Computed values

* Ag (001)/Al2O3 (01−12) (corundum structure): r2SCAN+rVV10 spacing 2.26 Å
* In (101)/YVO4 (100) (zircon type): r2SCAN+rVV10 spacing 2.40 Å
* Pd(111) on PbF2(111) (fluorite structure): r2SCAN+rVV10 spacing 2.29 Å
* Pt (001)/SrO-ended SrTiO3 (001) (cubic perovskite type): r2SCAN+rVV10 spacing 2.43 Å
* Ni(001) on ZrSiO4(101) (zircon structure): r2SCAN+rVV10 spacing 1.90 Å
* Ga (010)/Al2O3 (0001) (corundum structure): r2SCAN+rVV10 spacing 2.23 Å
* W (110)/Sc2Si2O7 (110) (thortveitite type): r2SCAN+rVV10 spacing 2.07 Å
* In (101)/CaWO4 (001) (scheelite type): r2SCAN+rVV10 spacing 2.81 Å
* Pt (111)/ZnWO4 (010) (wolframite type): r2SCAN+rVV10 spacing 2.22 Å
* Cu (111)/CaWO4 (001) (scheelite type): r2SCAN+rVV10 spacing 2.26 Å
* Pt (001)/ZrSiO4 (100) (zircon type): r2SCAN+rVV10 spacing 1.88 Å
* Zn(0001) on AlF3(01−12) (rhombohedral trifluoride structure): r2SCAN+rVV10 spacing 2.54 Å
* Zn (0001)/ZnO (10−10) (wurtzite type): r2SCAN+rVV10 spacing 2.24 Å
* NiAl (110)/HfO2 (111) (baddeleyite structure): r2SCAN+rVV10 spacing 1.71 Å
* Au (111)/ZrO2 (100) (polar orthorhombic hafnia structure): r2SCAN+rVV10 spacing 2.30 Å
* Au (001)/TiO2 (101) (rutile structure): r2SCAN+rVV10 spacing 2.13 Å
* Pd (001)/TiO2 (001) (anatase structure): r2SCAN+rVV10 spacing 1.72 Å
* Fe (110)/LaGaO3 (100) (orthorhombic perovskite type): r2SCAN+rVV10 spacing 1.33 Å
* Cu (111)/LiCl (110) (rock salt type): r2SCAN+rVV10 spacing 2.51 Å
* Mo (110)/TiO2 (101) (rutile structure): r2SCAN+rVV10 spacing 1.46 Å
* Pt(111) on HfO2(110) (polar orthorhombic hafnia structure): r2SCAN+rVV10 spacing 2.12 Å
* Pt(001) on SnO2(100) (rutile structure): r2SCAN+rVV10 spacing 1.45 Å
* Sn (100)/SnO2 (100) (rutile type): r2SCAN+rVV10 spacing 2.17 Å
* Na (110)/NaTaO3 (120) (orthorhombic perovskite type): r2SCAN+rVV10 spacing 1.21 Å
* Co(0001) on Li3PO4(110) (lithiophosphate structure): r2SCAN+rVV10 spacing 2.49 Å
* Ru (0001)/SnO2 (101) (rutile type): r2SCAN+rVV10 spacing 1.78 Å
* Au (001)/HfO2 (100) (polar orthorhombic hafnia structure): r2SCAN+rVV10 spacing 2.12 Å
* Nb (110)/SrO (001) (rock salt type): r2SCAN+rVV10 spacing 2.45 Å
* TiAl (101)/ThO2 (111) (fluorite type): r2SCAN+rVV10 spacing 1.41 Å
* Ag (111)/KCl (001) (rock salt type): r2SCAN+rVV10 spacing 3.20 Å
* Ni (001)/B2O3 (01−11) (trigonal boria type): r2SCAN+rVV10 spacing 1.89 Å
* Ni (001)/MgAl2O4 (001) (spinel type): r2SCAN+rVV10 spacing 2.15 Å